First-principles data

| compound | space group | case | theory | remark | result |
|---|---|---|---|---|---|
| cubic Sc₂RhIn | Fm3̄m, #225 | - | DFT-r2SCAN | - | calculated density 6.60 g/cm^3; energy relative to competing phases 134 meV per atom; cohesive energy (E_coh) 4.66 eV atom⁻¹; density of states at the Fermi energy 0.55 per eV per atom |
| orthorhombic CaLa₃Ga₄ | Pmmn, #59 | (001)-oriented surface | DFT-PBEsol | - | E_surf 0.52 J/m² |
| NaCuO2 | C2/m | - | r2SCAN+U+rVV10 | - | bulk modulus 77 GPa |
| monoclinic Mo₅Os₄Ir₁₅ | C2/m, #12 | (001)-oriented surface | RPBE | on (001), nearest to Ir and Os | RPBE energy barrier for dissociative chemisorption of N₂(g) 2.16 eV; activation barrier E_a for N₂(ads) dissociation calculated with the RPBE functional 2.53 eV; transition-state energy E_TS for dissociative adsorption of N₂ with the RPBE functional 2.16 eV |
| monoclinic YCuI₄ | C2/m, #12 | (201̄)-oriented surface | r2SCAN+D4 | - | E_surf 0.14 J/m² |
| rhombohedral Ca₃SnBr₈ | R3̄m, #166 | - | r2SCAN+rVV10 | - | magnetic moment 0.00 Bohr magnetons per atom |
| orthorhombic samarium tantalum oxynitride (SmTaON₂) | P2₁2₁2₁, #19 | - | DFT-r2SCAN | 4f moments left out | magnetic moment 0.00 Bohr magnetons per atom |
| triclinic Na₂Ca₆Mn₈Si₁₅H₃O₄₂(BO₃) | P1, #1 | gap: HSE06, wavelength: 589, thickness: 500 | an independent-particle absorption spectrum (r2SCAN+U, shifted to HSE06's gap) | - | calculated energy of the absorption threshold above the fundamental gap 0.88 eV; refractive index at a wavelength of 589 nm 1.72; double refraction for 589 nm light 0.034 |